RuAl(110) with 1.0 chlorine atoms per square nanometre on the terrace, etch step *Al + *Cl → AlCl(g) (the Al is an adatom, and takes Cl from the terrace), periodic surface cell, 1.00 nm² in area | r²SCAN+rVV10 (remark: r2SCAN+rVV10's magnetism here may be an artefact) | aluminum-chlorine distance in the transition-state geometry, for the bond that forms: 2.41 Å | Ru-Cl distance at the transition state, a bond that the reaction breaks, shorter of two: 3.16 Å | Ru–Cl distance at the saddle point, longer of two bonds broken by the reaction: 3.18 Å | minimum possible magnitude of the TS imaginary frequency: 97 cm^-1